Calculated properties

1. Sc-doped wurtzite GaN with Sc on 33.3% of cation sites, ε = +1% (biaxial), (0001) film, Ga₃₂Sc₁₆N₄₈ SQS supercell, collective wurtzite-to-wurtzite inversion via the layered-hexagonal geometry: r2SCAN+rVV10 (remark: not checked against measurements) switching barrier E_b 265.6 meV per formula unit, energy difference between the reversed and initial states at fixed dopant positions 0.7 meV per formula unit
2. (110) facet of RhAl, Al/Rh-terminated, with adsorbed AlF, lateral cell area: 1.01 nm²: rev-vdW-DF2 (remark: the surface itself rearranges; at best metastable in rev-vdW-DF2; lies above a mixture of thinner and denser layers in rev-vdW-DF2) work function at an adsorbate density of 12.9 nm⁻² 4.63 eV